Calculated properties

monoclinic ScSnTe3 (space group P21/m, #11)
functional: r2SCAN
volume: 32.9 A^3/atom

(13-1) triclinic Cd15Be8RuO24 surface (space group P1, #1)
functional: r2SCAN
remark: may be polar
surface energy: 0.86 J m⁻²